{"compound": "MoFe7", "space_group": "Im-3m", "method": "DFT (PBEsol)", "remark": "doubtful", "density of states within about 0.2 eV of the Fermi level [states/eV per atom]": 0.668, "spin polarisation near the Fermi level [%]": 10.81, "largest spin moment on one atom [μB]": 2.365}